Task: estimate the r2SCAN+rVV10 result for a gain peak (mostly the antisymmetric B-H stretch of BH2 bonded to two Si) in the infrared difference spectrum (after less before, reacting groups only, field normal to the surface, 20 cm-1 line width) of the step BH3(g) → BH2* + H* (at neighbouring atoms of two dimers in one row (bare Si and bare Si)) on Si(001)-(2×1) surface terminated with hydrogen except at the reaction site (2.4 nm² surface cell) (remark: not checked against measurements; the product may have lower forms).
Answer: infrared intensity gained (per cell, as that of one line of the same height) 7.3 km/mol

Q: What does r2SCAN+rVV10 give for a gain peak (mostly the umbrella of CH3 bonded to Al and Hf) in the infrared difference spectrum (after less before, reacting groups only, field normal to the surface, 20 cm-1 line width) of the step O-H* + AlMe3 → O-AlMe2* + CH4 on hydroxylated monoclinic HfO2(-111), with 2.3 terminal OH and 2.3 bridging OH per nm² (1.3 nm² cell) (remark: not checked against measurements; the product may have lower forms)?
A: The infrared intensity gained (per cell, as that of one line of the same height) is 2.2 km/mol.

Task: estimate the r2SCAN+rVV10 result for a gain peak (mostly the O-H stretch of weakly hydrogen-bonded OH bonded to Al) in the infrared difference spectrum (after less before, reacting groups only, field normal to the surface, 20 cm-1 line width) of the step O-H* + MoO2Cl2 → O-MoO2Cl* + HCl on (101̄0) surface of AlN with one OH group bonded to each outermost aluminum and one hydrogen atom to each outermost nitrogen (0.9 nm² surface cell) (remark: not checked against measurements; the product may have lower forms).
Answer: infrared intensity gained (per cell, as that of one line of the same height) 16 km/mol

Task: estimate the r2SCAN+rVV10 result for a gain peak (mostly the rock of CH3 bonded to N; the 3rd highest in wavenumber of 4 such) in the infrared difference spectrum (after less before, reacting groups only, field normal to the surface, 20 cm-1 line width) of the step Hf(NMe2)4 → Hf(NMe2)3* + NMe2* on bare (101̄0) surface of GaN (1.0 nm² surface cell) (remark: not checked against measurements; the product may have lower forms).
Answer: infrared intensity gained (per cell, as that of one line of the same height) 13 km/mol

Q: What does r2SCAN+rVV10 give for a gain peak (mostly the umbrella of CH3 bonded to C) in the infrared difference spectrum (after less before, reacting groups only, field normal to the surface, 20 cm-1 line width) of the step O-MoCl4* + BEt3 → O-MoEtCl3* + BEt2Cl (earlier: MoCl5 binds at O-H and loses Cl as HCl) on α-cristobalite SiO2(101) with 4.9 single silanols per nm² (1.6 nm² cell) (remark: not checked against measurements; the product may have lower forms)?
A: The infrared intensity gained (per cell, as that of one line of the same height) is 9.0 km/mol.

Q: What does r2SCAN+rVV10 give for a gain peak (mostly the umbrella of CH3 bonded to Al) in the infrared difference spectrum (after less before, reacting groups only, field normal to the surface, 20 cm-1 line width) of the step O-SiMe3* + AlMe3 → O-AlMe2* + SiMe4 (earlier: SiMe3(NMe2) binds at O-H and loses NMe2 as HNMe2) on hydroxylated (0001) surface of α-Al₂O₃ at a bridging OH coverage of 15.3 nm⁻² (1.4 nm² surface cell) (remark: not checked against measurements; the product may have lower forms)?
A: The infrared intensity gained (per cell, as that of one line of the same height) is 33 km/mol.

Task: estimate the r2SCAN+rVV10 result for a gain peak (mostly the symmetric C-H stretch of CH3 bonded to Si) in the infrared difference spectrum (after less before, reacting groups only, field normal to the surface, 20 cm-1 line width) of the step SiHMe3 → SiMe3* + H* on bare (0001)-oriented Ru (1.0 nm² surface cell) (remark: not checked against measurements; the product may have lower forms).
Answer: infrared intensity gained (per cell, as that of one line of the same height) 9.0 km/mol

Task: estimate the r2SCAN+rVV10 result for a gain peak (mostly the symmetric N-H stretch of hydrogen-bonded NH2 bonded to Si) in the infrared difference spectrum (after less before, reacting groups only, field normal to the surface, 20 cm-1 line width) of the step Ru(dmbd)(CO)3 → Ru(dmbd)(CO)2* + CO (dmbd = 2,3-dimethylbutadiene) on β-Si₃N₄(0001) with NH₂ and NH coverages of 6.0 and 6.0 nm⁻² (1.5 nm² surface cell) (remark: not checked against measurements; the product may have lower forms).
Answer: infrared intensity gained (per cell, as that of one line of the same height) 27 km/mol

Q: What does r2SCAN+rVV10 give for a gain peak (mostly the C-O stretch of O bonded to C and two Mo; the 3rd highest in wavenumber of 3 such) in the infrared difference spectrum (after less before, reacting groups only, field normal to the surface, 20 cm-1 line width) of the step Ru(dmbd)(CO)3 → Ru(dmbd)(CO)2* + CO* (dmbd = 2,3-dimethylbutadiene) on bare (110)-oriented Mo (1.1 nm² surface cell) (remark: not checked against measurements; the product may have lower forms)?
A: The infrared intensity gained (per cell, as that of one line of the same height) is 3.5 km/mol.